First-principles data

adsorbate-free Ru (0001) facet, C atom (bonded to 2 H and C, and to 2 Ru of the surface; one of 2 alike) of intact adsorbed C2H4, surface coverage 0.99 nm⁻²
functional: r2SCAN ΔSCF on r2SCAN+rVV10 geometries
remark: not checked against measurements
core-level C 1s binding-energy shift (relative to C bonded to 2 H and C in gaseous C2H4, after adding the adsorbate-free surface's work function): -1.49 eV
initial-state part of the C 1s shift (relative to C bonded to 2 H and C in gaseous C2H4, after adding the adsorbate-free surface's work function): 2.19 eV
final-state (screening) part of the C 1s shift (relative to C bonded to 2 H and C in gaseous C2H4, after adding the adsorbate-free surface's work function): -3.68 eV

(101) face of alpha-cristobalite SiO₂ carrying 4.9 hydroxyls per square nanometre as single silanols, C atom (in CHCl3MoO2; bonded to H and 2 O) of the adsorbed product of the step O-MoCl4* + HCOOH → O-MoCl3(O2CH)* + HCl (earlier: MoCl5 binds at O-H and loses Cl as HCl), surface coverage 0.61 nm⁻²
functional: PBEsol ΔSCF on r2SCAN+rVV10 geometries
remark: not checked against measurements; the product may have lower forms; less sure, as electrons probably drifted into a level that the hole pulls down
core-level C 1s binding-energy shift (relative to C bonded to H and 2 O in gaseous HCOOH): -1.01 eV

bare α-Al2O3(0001), C atom (bonded to 3 H and Pt; one of 3 alike) of intact adsorbed Pt(MeCp)Me3, coverage 0.73 per nm²
functional: HSE06 ΔSCF on r2SCAN+rVV10 geometries
remark: not checked against measurements
core-level C 1s binding-energy shift (relative to C bonded to 3 H and Pt in gaseous Pt(MeCp)Me3): 0.15 eV

a-HfO₂ functionalized with OH at 6.7 groups/nm², C atom (in C2F3O2; bonded to 3 F and C) of reacted CF3COOH (split into C2F3O2 (on Hf) and H (on O)), surface coverage 0.84 nm⁻²
functional: PBEsol ΔSCF on r2SCAN+rVV10 geometries
remark: not checked against measurements; one small patch, and a learned potential made the glass; other products may be lower
core-level C 1s binding-energy shift (relative to C bonded to 3 F and C in gaseous CF3COOH): -1.85 eV

adsorbate-free Mo (110) facet, C atom (in CH3O; bonded to 3 H and O) of reacted Si(nPr)(OMe)3 (split into C5H13O2Si (on Mo) and CH3O (on Mo)), surface coverage 0.65 nm⁻²
functional: r2SCAN ΔSCF on r2SCAN+rVV10 geometries
remark: not checked against measurements; other products may be lower
core-level C 1s binding-energy shift (relative to C bonded to 3 H and O in gaseous Si(nPr)(OMe)3, after adding the adsorbate-free surface's work function): -1.30 eV
initial-state part of the C 1s shift (relative to C bonded to 3 H and O in gaseous Si(nPr)(OMe)3, after adding the adsorbate-free surface's work function): 1.30 eV
final-state (screening) part of the C 1s shift (relative to C bonded to 3 H and O in gaseous Si(nPr)(OMe)3, after adding the adsorbate-free surface's work function): -2.60 eV